First-principles data

Within DFT (r2SCAN), NaGaH4 (I4_1/a, #88) is found to have a strongest Raman line between 1500 and 3000 cm⁻¹ of 1852 cm⁻¹, a scattering efficiency of the strongest Raman line between 1500 and 3000 cm⁻¹ of 746.5 10⁻⁹ per cm and steradian, a scattering efficiency of all the Raman lines between 1500 and 3000 cm⁻¹, longitudinal ones aside of 1073.0 10⁻⁹ per cm and steradian and a share of the strongest Raman line between 1500 and 3000 cm⁻¹ in the spectrum's area of 48 %.

LiAlH4 (P2_1/c, #14) was studied in DFT (r2SCAN), where its strongest Raman line between 1500 and 3000 cm⁻¹ equals 1668 cm⁻¹, its scattering efficiency of the strongest Raman line between 1500 and 3000 cm⁻¹ equals 580.4 10⁻⁹ per cm and steradian, its scattering efficiency of all the Raman lines between 1500 and 3000 cm⁻¹, longitudinal ones aside equals 603.4 10⁻⁹ per cm and steradian and its share of the strongest Raman line between 1500 and 3000 cm⁻¹ in the spectrum's area equals 66 %.

Rb2SiH6 (Fm-3m, #225) was studied in DFT (r2SCAN), where its strongest Raman line between 1500 and 3000 cm⁻¹ equals 1807 cm⁻¹, its scattering efficiency of the strongest Raman line between 1500 and 3000 cm⁻¹ equals 234.0 10⁻⁹ per cm and steradian, its scattering efficiency of all the Raman lines between 1500 and 3000 cm⁻¹, longitudinal ones aside equals 234.0 10⁻⁹ per cm and steradian and its share of the strongest Raman line between 1500 and 3000 cm⁻¹ in the spectrum's area equals 34 %.

Within DFT (r2SCAN), RbGeH3 (P21/m) is found to have a strongest Raman line between 1500 and 3000 cm⁻¹ of 1791 cm⁻¹, a scattering efficiency of the strongest Raman line between 1500 and 3000 cm⁻¹ of 984.8 10⁻⁹ per cm and steradian, a scattering efficiency of all the Raman lines between 1500 and 3000 cm⁻¹, longitudinal ones aside of 1802.6 10⁻⁹ per cm and steradian and a share of the strongest Raman line between 1500 and 3000 cm⁻¹ in the spectrum's area of 30 %.

Within DFT (r2SCAN), Rb2PtH6 (Fm-3m, #225) is found to have a strongest Raman line between 1500 and 3000 cm⁻¹ of 2130 cm⁻¹, a scattering efficiency of the strongest Raman line between 1500 and 3000 cm⁻¹ of 206.9 10⁻⁹ per cm and steradian, a scattering efficiency of all the Raman lines between 1500 and 3000 cm⁻¹, longitudinal ones aside of 284.6 10⁻⁹ per cm and steradian and a share of the strongest Raman line between 1500 and 3000 cm⁻¹ in the spectrum's area of 26 %.